Calculated properties

PBEsol run on Y2CSe (P63/mmc) finished: density of states within about 0.4 eV of the Fermi level = 0.135 states/eV per atom
vdW-DF3-opt2 run on Ta₄V₃ intermetallic (P6/mmm) finished: density of states within about 0.4 eV of the Fermi level = 1.072 states/eV per atom
PBEsol run on Co₃Ni₅ intermetallic (Cmmm), substitutional Al impurity at the Ni site (site 3 of 3), substituted fraction x = 1/20 finished: density of states within about 0.4 eV of the Fermi level = 1.236 states/eV per atom, spin polarisation near the Fermi level = -67.03 %, net spin moment of the cell = 30.88 μB, largest spin moment on one atom = 1.706 μB
rVV10 run on HfPt₄Se₉Te (P3m1), neutral vacancy on the Se sublattice (site 6 of 9), supercell size: 45 atoms finished: density of states within about 0.4 eV of the Fermi level = 0.315 states/eV per atom
PBEsol run on ordered Hf₀.₅Zr₄.₅Ga₃O (P1), widely separated impurity pair finished: density of states within about 0.4 eV of the Fermi level = 0.613 states/eV per atom, interaction energy of the pair (negative for attraction) = -0.155 eV
SCAN+rVV10 run on MgAgCu intermetallic (P4/nmm) finished: density of states within about 0.4 eV of the Fermi level = 0.270 states/eV per atom
HSE06 run on Sc₄RuCu₂Zn intermetallic (R3̄m) finished: density of states within about 0.4 eV of the Fermi level = 0.509 states/eV per atom
r2SCAN+D4 run on Ca2LaAl9 (C2/m), neutral Ca vacancy, 36-atom cell finished: density of states within about 0.4 eV of the Fermi level = 0.435 states/eV per atom
r2SCAN run on URuAl intermetallic (P6̄2m) finished: density of states within about 0.4 eV of the Fermi level = 1.153 states/eV per atom, spin polarisation near the Fermi level = 35.57 %, largest spin moment on one atom = 1.994 μB
PBEsol run on LaTi₂Ir₂ intermetallic (I4/mmm), neutral vacancy on the Ir sublattice, supercell size: 25 atoms finished: density of states within about 0.4 eV of the Fermi level = 0.976 states/eV per atom
r2SCAN run on AtCs₄O₅ (I4), neutral vacancy on the Cs sublattice, supercell size: 30 atoms (remark: doubtful: the average over energy may be far from the value at the Fermi level itself, and can even change the other way) finished: density of states within about 0.4 eV of the Fermi level = 0.275 states/eV per atom
BEEF-vdW run on hafnium zirconium oxide (Hf₂Zr₂O) (P4/mmm), neutral vacancy on the Hf sublattice (12-fold site), supercell size: 40 atoms finished: density of states within about 0.4 eV of the Fermi level = 0.858 states/eV per atom
PBEsol run on Y4AsSb3 (Cmmm), Sn substituting for As, 1 in 4 finished: density of states within about 0.4 eV of the Fermi level = 0.228 states/eV per atom
rev-vdW-DF2 run on hafnium zirconium niobium nitride (HfZr₃NbN₅) (R3m), neutral B in an interstitial position, supercell size: 30 atoms finished: density of states within about 0.4 eV of the Fermi level = 0.304 states/eV per atom
HSE12s run on iridium germanide (IrGe₂) (C2/m), neutral vacancy on the Ir sublattice, supercell size: 36 atoms finished: density of states within about 0.4 eV of the Fermi level = 0.269 states/eV per atom
HSE06 run on Nb3Rh (Fm-3m), neutral Rh vacancy, 32-atom cell finished: density of states within about 0.4 eV of the Fermi level = 0.443 states/eV per atom
optB88-vdW run on nickel disilicide (Fm3̄m), substitutional Rh impurity at the Ni site, substituted fraction x = 1/8 finished: density of states within about 0.4 eV of the Fermi level = 0.275 states/eV per atom
PBEsol run on Rh₈Pt₃ intermetallic (C2/m), substitutional Fe impurity at the Rh site (site 1 of 4), substituted fraction x = 1/24 finished: density of states within about 0.4 eV of the Fermi level = 1.431 states/eV per atom, spin polarisation near the Fermi level = 2.14 %, net spin moment of the cell = 3.494 μB, largest spin moment on one atom = 3.025 μB
PBEsol run on Y2Ag2Ga3 (C2/m) finished: density of states within about 0.4 eV of the Fermi level = 0.471 states/eV per atom, shear modulus (Hill average) = 44.38 GPa, Young's modulus (Hill average) = 114.0 GPa, Poisson's ratio (Hill average) = 0.285, longitudinal speed of sound in a polycrystal = 4.490 km/s, transverse speed of sound in a polycrystal = 2.463 km/s
HSE06 run on Sc2Ir2O7 (Fd-3m), neutral O interstitial, 44-atom cell finished: density of states within about 0.4 eV of the Fermi level = 0.208 states/eV per atom
r2SCAN+rVV10 run on PdSn2 (Fm-3m), neutral O interstitial, 24-atom cell finished: density of states within about 0.4 eV of the Fermi level = 0.349 states/eV per atom
r2SCAN run on Sc₂MoGa₅ intermetallic (I4mm), neutral Mo-on-Ga antisite (10-fold site), supercell size: 32 atoms finished: density of states within about 0.4 eV of the Fermi level = 0.382 states/eV per atom
r2SCAN run on hafnium tantalum molybdenum germanide (Hf₂TaMoGe₂) (Pmc2₁) finished: density of states within about 0.4 eV of the Fermi level = 0.260 states/eV per atom, energy of mixing from HfMoGe and HfTaGe in the Pnma structure = -46.20 meV/atom
LDA (VWN) run on scandium silicide (Sc₃Si) (Pnma) finished: density of states within about 0.4 eV of the Fermi level = 1.339 states/eV per atom